First-principles data

Ba2SiSb4 [I-42d] | HSE | computed band gap 0.52 eV
scandium aluminum nitride (ScAl13N14) [P3, trigonal] | r2SCAN, of the electrons alone, at long wavelengths | birefringence 0.041 | refractive index 2.094
anatase O2Ti | r²SCAN | magnetic moment 0.00 μB per atom
nickel chromium tungsten oxide (Ni2CrWO8) [Amm2, orthorhombic], (010) slab | r²SCAN | surface energy 0.95 J/m²
Y2SnSiTe6 [Cmc21] | r2SCAN+rVV10 | density 5.20 g/cm³ | energy above competing phases 51 meV/atom | cohesive energy 4.07 eV/atom
cobalt nickel silicide (CoNiSi4) [P4/mmm, tetragonal] | GGA-PBEsol | rise of the highest Raman-active line for 1% of linear compression 22.9 cm⁻¹
scandium gallium aluminum germanide (Sc3Ga2Al6Ge) [C2/m, monoclinic], (401) slab | r²SCAN | surface energy 1.00 J/m²
TaW12ReS28 [Pm] | HSE06+D3 | computed least direct gap 1.64 eV | computed band gap with spin-orbit coupling 1.45 eV | density 7.83 g/cm³ | energy above competing phases 17 meV/atom
chromium titanium oxide (CrTiO3) [R-3, rhombohedral] | r²SCAN (remark: the magnetic order is undecided) | magnetic moment 0.00 μB per atom
Al2CaS6Si [P1, triclinic] | r²SCAN | formation energy -1.29 eV per atom
AlGaIn2SiTe4 [P-3m1, trigonal] | r2SCAN's bands fitted to HSE06's (with spin-orbit coupling) | band gap of the bands used, in HSE06 with spin-orbit coupling 1.00 eV
Ca-La-Ru compound CaLaRu [P4/mmm, tetragonal] | r²SCAN | volume 29.8 Å³ per atom
Pt16Sn16S15 [R3] | r²SCAN | formation energy -0.61 eV per atom
Ga2GeP4Zn [I-42m, tetragonal], temperature: 300 | r²SCAN | lattice thermal conductivity along c at 300 K by the Boltzmann equation in r2SCAN 57.10 W/(m K)
Li-Mg-Cd-Bi compound Li3Mg2CdBi3 [Imm2, orthorhombic] | r2SCAN+rVV10 | magnetic moment 0.00 μB per atom
Rb2SnTe4 [P21/m] | r2SCAN+rVV10 | volume 41.4 Å³ per atom
thallium lead oxide (Tl2Pb2O3) [C2/c, monoclinic] | HSE06 with spin-orbit coupling | computed band gap 1.90 eV
rubidium copper hafnium sulfide (RbCuHfS3) [Cmcm, orthorhombic], temperature: 300 | derived from AMSET without the carriers' screening of phonons (r2SCAN's bands fitted to HSE06's, with spin-orbit coupling), and from the phonons' Boltzmann equation (r2SCAN) | peak figure of merit with electrons at 900 K for the lattice scaled from 300 K 0.61
(10-17) C2Mg2O3Ti3 surface [R-3m, rhombohedral] | r²SCAN | surface energy 1.74 J/m²
ZnSnF6 [Fm-3m] | r²SCAN | density 3.93 g/cm³ | energy above competing phases 23 meV/atom | cohesive energy 3.88 eV/atom
KMo2NaO12V2 [P1, triclinic] | r2SCAN+rVV10 | formation energy -2.29 eV per atom
niobium nitride (NbN) [R-3m, rhombohedral], (01-15) slab | GGA-PBEsol | surface energy 1.98 J/m²
LiCuO2 [I41/amd] | r2SCAN+U+rVV10 | largest atomic moment 0.82 μB | magnetisation 0.00 T | lead of parallel spins over the best other order -182 meV per magnetic atom
(010) Cs4F10Na2O2Y2 surface [Fmmm, orthorhombic] | r2SCAN+rVV10 | ionization energy 3.10 eV
niobium technetium silicide (Nb3TcSi8) [C222, orthorhombic], spin-orbit: if heavy | phonons alone in r2SCAN, at 300 K | phonon-limited resistivity at 300 K in r2SCAN, with any correction for spin-orbit coupling 137.10 μΩ cm | mean free path of electrons at 300 K in r2SCAN, with any correction for spin-orbit coupling 3.1 nm
Tb2Rh5P2 [P4/mmm] | r²SCAN | density 10.28 g/cm³ | energy above competing phases 9 meV/atom | states at Fermi level 0.36 per eV per atom
CN3Sc4 [Pm-3m, cubic] | r2SCAN, for the best-conducting or the mean polarisation (remark: above a zero of ε1 at 1.40 eV that is too damped to count) | energy of the lowest plasmon for the best-conducting or the mean polarisation 12.65 eV
Lu3Se2Si [Immm, orthorhombic], spin-orbit: if heavy | the bands' velocities (r2SCAN, with PBEsol's spin-orbit correction) | plasma energy in r2SCAN, with any correction for spin-orbit coupling 4.27 eV
orthorhombic CuGeO3 | r2SCAN+U+rVV10 with independent particles and r2SCAN+U+rVV10's gap, at long wavelengths | long-wave birefringence by independent particles 0.157 | long-wave refractive index by independent particles 1.98
Ba2CuO6Te [C2/m, monoclinic] | r2SCAN+U | largest atomic moment 0.69 μB | magnetisation 0.00 T | lead of parallel spins over the best other order -12 meV per magnetic atom
sodium sulfide (Na2S3) [Pnma, orthorhombic] | r2SCAN+rVV10 | change of the mean refractive index with pressure 55.74 10⁻³ per GPa | largest stress-optic coefficient 62.6 per TPa | largest acousto-optic figure of merit for longitudinal sound 194.65 10⁻¹⁵ s³/kg | largest Brillouin figure n⁷p²/ρv 6897.5 10⁻⁹ m² s/kg
iridium vanadium oxide (IrV7O16) [Cmmm, orthorhombic] | Meep, on r2SCAN+U | wire-grid extinction ratio at 365 nm 18.9 dB | wire-grid transmittance at 365 nm 71 %